Calculated properties

lead zirconate titanate 50/50 (P4mm) / r2SCAN+rVV10 / atomic volume 13.6 Å³/atom
InB3P4 (R3m), under 3 GPa / GGA-PBE / atomic volume 14.2 Å³/atom
Cu2WS2Se2, sheet, under an in-plane biaxial strain of -1.6% / PW91 (remark: doubtful) / E_vac − E_CBM 3.96 eV
HfSiO4 (I41/a), on the lattice of HfGeO4 / GGA-PBE / calculated energy band gap 4.59 eV [expt.: unstrained HfSiO4 (amorphous): band gap 6.0 eV]